Task: estimate the DFT-HSE06 result for H6O2TeCl6 (space group R-3, rhombohedral).
Answer: p-type Fermi surface complexity factor calculated with the HSE06 hybrid functional 1.3, minimum effective mass of holes over all directions at the HSE06 level 1.77 m₀, largest eigenvalue of the HSE06 hole effective mass tensor 7.48 m₀, smallest HSE06-calculated vertical energy distance from the hole band to the next band near the VB edge 1.33 eV, assured HSE06 complexity factor for holes 1.3 and assured DOS mass m_d* for holes from HSE06 3.57 m₀

Q: What does DFT-HSE06 give for WMoN4 (space group P-6m2)?
A: The p-type Fermi surface complexity factor calculated with the HSE06 hybrid functional is 1.0, the minimum effective mass of holes over all directions at the HSE06 level is 0.35 m₀, the largest eigenvalue of the HSE06 hole effective mass tensor is 0.56 m₀, the smallest HSE06-calculated vertical energy distance from the hole band to the next band near the VB edge is 0.20 eV, the assured HSE06 complexity factor for holes is 1.0 and the assured DOS mass m_d* for holes from HSE06 is 0.40 m₀.

Task: estimate the DFT-HSE06 result for Al2GeSe (space group P-4m2, tetragonal).
Answer: p-type Fermi surface complexity factor calculated with the HSE06 hybrid functional 1.5, minimum effective mass of holes over all directions at the HSE06 level 0.35 m₀, largest eigenvalue of the HSE06 hole effective mass tensor 0.81 m₀, smallest HSE06-calculated vertical energy distance from the hole band to the next band near the VB edge 0.11 eV, assured HSE06 complexity factor for holes 1.3 and assured DOS mass m_d* for holes from HSE06 0.53 m₀

Q: What does DFT-HSE06 give for Y3InN4 (space group I4/mmm)?
A: The p-type Fermi surface complexity factor calculated with the HSE06 hybrid functional is 6.4, the minimum effective mass of holes over all directions at the HSE06 level is 0.33 m₀, the largest eigenvalue of the HSE06 hole effective mass tensor is 18.17 m₀, the smallest HSE06-calculated vertical energy distance from the hole band to the next band near the VB edge is 0.00 eV, the assured HSE06 complexity factor for holes is 4.7 and the assured DOS mass m_d* for holes from HSE06 is 1.68 m₀.

Q: What does DFT-HSE06 give for TiSnO3 (space group I4/m)?
A: The p-type Fermi surface complexity factor calculated with the HSE06 hybrid functional is 1.1, the minimum effective mass of holes over all directions at the HSE06 level is 0.66 m₀, the largest eigenvalue of the HSE06 hole effective mass tensor is 2.10 m₀, the smallest HSE06-calculated vertical energy distance from the hole band to the next band near the VB edge is 1.12 eV, the assured HSE06 complexity factor for holes is 1.1 and the assured DOS mass m_d* for holes from HSE06 is 0.89 m₀.

Task: estimate the DFT-HSE06 result for Ba4Sr4PbFe4Hf2O16Br6 (space group Pmna) (remark: without spin-orbit coupling).
Answer: p-type Fermi surface complexity factor calculated with the HSE06 hybrid functional 2.2, minimum effective mass of holes over all directions at the HSE06 level 0.22 m₀, smallest HSE06-calculated vertical energy distance from the hole band to the next band near the VB edge 0.85 eV, assured HSE06 complexity factor for holes 2.2 and assured DOS mass m_d* for holes from HSE06 0.61 m₀

Q: What does DFT-HSE06 give for AlSi2P (space group R3m)?
A: The p-type Fermi surface complexity factor calculated with the HSE06 hybrid functional is 1.9, the minimum effective mass of holes over all directions at the HSE06 level is 0.48 m₀, the largest eigenvalue of the HSE06 hole effective mass tensor is 3.59 m₀, the smallest HSE06-calculated vertical energy distance from the hole band to the next band near the VB edge is 0.03 eV, the assured HSE06 complexity factor for holes is 1.9 and the assured DOS mass m_d* for holes from HSE06 is 1.04 m₀.

Task: estimate the DFT-HSE06 result for AlSiP (space group Pmn21, orthorhombic).
Answer: p-type Fermi surface complexity factor calculated with the HSE06 hybrid functional 3.8, minimum effective mass of holes over all directions at the HSE06 level 0.15 m₀, smallest HSE06-calculated vertical energy distance from the hole band to the next band near the VB edge 0.13 eV, assured HSE06 complexity factor for holes 3.8 and assured DOS mass m_d* for holes from HSE06 0.87 m₀

Q: What does DFT-HSE06 give for MgAs2 (space group I4122, tetragonal)?
A: The p-type Fermi surface complexity factor calculated with the HSE06 hybrid functional is 1.1, the minimum effective mass of holes over all directions at the HSE06 level is 0.23 m₀, the largest eigenvalue of the HSE06 hole effective mass tensor is 0.70 m₀, the smallest HSE06-calculated vertical energy distance from the hole band to the next band near the VB edge is 0.50 eV, the assured HSE06 complexity factor for holes is 1.1 and the assured DOS mass m_d* for holes from HSE06 is 0.43 m₀.

Task: estimate the DFT-HSE06 result for zinc perrhenate (ZnRe2O8) (space group P-3m1, trigonal).
Answer: p-type Fermi surface complexity factor calculated with the HSE06 hybrid functional 4.3, minimum effective mass of holes over all directions at the HSE06 level 3.66 m₀, largest eigenvalue of the HSE06 hole effective mass tensor 3.92 m₀, smallest HSE06-calculated vertical energy distance from the hole band to the next band near the VB edge 0.00 eV, assured HSE06 complexity factor for holes 3.4 and assured DOS mass m_d* for holes from HSE06 6.25 m₀

Task: estimate the DFT-HSE06 result for SnZn2SiN4 (space group Pmn21, orthorhombic).
Answer: p-type Fermi surface complexity factor calculated with the HSE06 hybrid functional 3.3, minimum effective mass of holes over all directions at the HSE06 level 0.47 m₀, largest eigenvalue of the HSE06 hole effective mass tensor 7.98 m₀, smallest HSE06-calculated vertical energy distance from the hole band to the next band near the VB edge 0.07 eV, assured HSE06 complexity factor for holes 3.3 and assured DOS mass m_d* for holes from HSE06 2.58 m₀